DFT results

When a surface W atom (bonded to H and 10 W, and to C of the adsorbate; level with the adsorbate-free surface's top heavy atom) beside reacted GaEt3 (split into C4H10Ga (on W) and C2H5 (on W)) on bare (110)-oriented tungsten surface (adsorption density 0.88 nm⁻²) is calculated with PBEsol ΔSCF on r2SCAN+rVV10 geometries (remark: its lab check passed, but had no case like this; other products may be lower), the Fermi-referenced W 4f7/2 XPS binding energy calibrated to a single measured peak is 31.27 eV and the XPS chemical shift of W 4f7/2 from the substrate component is -0.12 eV.